Simulation summary

Compound, Theory, Remark, "ΔG_ads (harmonic approximation, 200 °C, 10 Pa) [eV]", "ΔG_ads (harmonic approximation, 300 °C, 10 Pa) [eV]", "ΔG_ads (harmonic approximation, 400 °C, 10 Pa) [eV]"
CH2CHCCH on the Al/Rh-terminated (110) surface of RhAl, RPBE//rev-vdW-DF2, the same calculation in rev-vdW-DF2 missed its lab check on binding energies, 0.25, 0.55, 0.85